{"formula": "BiSbTe3", "sg": "P2/m", "case": "interstitial Ru, an ordered alloy", "xc": "r²SCAN+rVV10", "remark": "this charge state isn't settled", "Bader charge of the Ru atom in charge state 0 [e]": -0.01}